First-principles data

At the RPBE//rev-vdW-DF2 level, the elementary step HCOOH* + * → CHOH* + O* on Mo(111) shows an activation barrier from the adsorbed reactant of 0.68 eV and an energy of the transition state relative to the gas-phase reactant of -0.22 eV.

According to r2SCAN+rVV10, tetragonal-phase (P4mm) PbZr0.5Ti0.5O3(001) with VO2-terminated SrVO3(001) top and bottom contacts shorted together (17 cation planes thick, ending in PbO, ordered alloy, cubic perovskite SrVO3 strained to fit the film, abrupt single-domain model) (remark: not checked against measurements; a band edge is near the Fermi level in r2SCAN+rVV10, so carriers may spill into the film) has an out-of-plane zero-field polarization of the structure in the film's middle of 75.6 μC/cm².

According to PBEsol at r2SCAN's lattice, Si on Zr's site next to interstitial O in monoclinic ZrO2 (P21/c) (charge 0, at a 3-fold site of O, C1 symmetry, local vibrational mode: the 2nd highest of 2, mainly a stretch of O-Si) (remark: its lab check passed, but had no case like this; the structure may be metastable in r2SCAN) has a harmonic wavenumber of 864 cm-1.

At the r2SCAN ΔSCF on r2SCAN+rVV10 geometries level, a surface Si atom (bonded to 3 Si and 4 Ti, and to C of the adsorbate; 0.2 Å above the adsorbate-free surface's top heavy atom) beside intact adsorbed acetylacetone (enol) on bare (001) surface of C54-TiSi2 (surface coverage 0.64 nm⁻²) (remark: its lab check passed, but had no case like this; the thin slab distorts; the surface is metastable, as it has a lower form) shows a core-level Si 2p3/2 binding energy (from the Fermi level, calibrated to one measured line) of 99.40 eV, a core-level Si 2p3/2 binding-energy shift (relative to the substrate's own line) of 0.43 eV, an initial-state part of the Si 2p3/2 shift (relative to the substrate's own line) of 0.40 eV and a final-state (screening) part of the Si 2p3/2 shift (relative to the substrate's own line) of 0.03 eV.

At the r2SCAN level, an interstitial O2 molecule in amorphous Ga2O3 (charge 0, as a triplet O2 molecule, with O bonded to no metal, and O bonded to no metal) (remark: a learned potential made the glass) shows a O-O bond length of 1.204 Å, a highest harmonic wavenumber of the defect's atoms, with the host held of 1600 cm-1 and a mean Bader charge of that O of -0.03 e.

According to HSE06 ΔSCF on r2SCAN geometries, a silicon-on-hafnium substitution complexed with interstitial oxygen in monoclinic hafnia (charge -2, on the O site with 3 Hf at 2.04 to 2.14 Å, atom: O with 3 Hf at 2.03 to 2.32 Å and 4 O at 2.42 to 2.63 Å, part of the defect) (remark: such values missed their lab check) has a core-level O 1s binding-energy shift (relative to the mean over O's sites in the perfect crystal) of -1.36 eV.

According to RPBE, V_{Ta}-mediated Al_{Ta} diffusion in bcc tantalum (path: the lowest for long-range travel) (remark: a rival form or path lies close; the same calculation in PBEsol missed its lab check) has a migration volume (positive if pressure raises the barrier) of 0.6 Å³, a slope of the migration barrier with tensile biaxial strain in the (110) plane (minimum over orientations) of -42 meV/%, a slope of the migration barrier with tensile biaxial strain in the (110) plane (maximum over orientations) of 30 meV/%, a slope of the migration barrier with tensile strain under uniaxial stress along [100] (minimum over orientations) of -2 meV/% and a slope of the migration barrier with tensile strain under uniaxial stress along [100] (maximum over orientations) of -1 meV/%.

According to optB86b-vdW, an anti-aligned SnSe2-on-ZrSe2 bilayer under in-plane interlayer translation from the AbC AcB to the AbC BaC registry (anion positions in capital letters, lowest plane first, strained to remove the lattice mismatch) (remark: not checked against measurements; sensitive to the choice of valence shells) has an interlayer binding energy (in AbC AcB stacking) of 21.59 meV/Å², a sliding barrier (out of AbC AcB stacking) of 22.86 meV per unit cell, a sliding barrier per area (out of AbC AcB stacking) of 1.832 meV/Å², a sliding barrier (out of AbC BaC stacking) of 7.65 meV per unit cell and a peak interlayer shear stress (out of AbC AcB stacking) of 377 MPa.

According to ωB97M-V//PBE0-D3(BJ), the gas-phase reaction Zr(NiPr2)(OMe)3 → Zr(NHiPr)(OMe)3 + propene (remark: not checked against measurements) has an activation enthalpy at 298 K (one step) of 271.6 kJ/mol, a Gibbs energy of activation at 298 K and 1 bar (one step) of 277 kJ/mol, a Gibbs energy of activation at 500 K and 1 bar (one step) of 279 kJ/mol and a Gibbs energy of activation at 700 K and 1 bar (one step) of 281 kJ/mol.

According to rev-vdW-DF2, the reaction RhCl(CO)2* + AlH3* → AlH3Cl* + Rh(CO)2* on Al/Rh-terminated RhAl(110) (remark: this method missed its lab check; further bonds break past the saddle) has an activation barrier from the separately adsorbed reactants of 0.73 eV.

At the PBEsol level, the band of the symmetric N-H stretch of weakly hydrogen-bonded NH2 bonded to Si (one mode per cell) at the reacting site after the step N-H* + SiMe2(NMe2)2 → N-SiMe2(NMe2)* + HNMe2 on β-Si3N4(0001) with 6.0 NH2 and 6.0 NH per nm² (1.5 nm² cell) (remark: such values missed their lab check in r2SCAN+rVV10; the product may have lower forms) shows a harmonic wavenumber of 3354 cm-1.

At the scalar-relativistic MP2 level, a neutral Be atom interacting with a neutral C atom in vacuum (lowest electronic state found, relative to the separated-atom limit) (remark: not checked against measurements) shows an interaction energy (0.25 Å apart) of 425.6 eV, an interaction energy (0.3 Å apart) of 284.0 eV, an interaction energy (0.35 Å apart) of 196.0 eV, an interaction energy (0.4 Å apart) of 139.8 eV, an interaction energy (0.45 Å apart) of 102.8 eV and an interaction energy (0.5 Å apart) of 77.94 eV.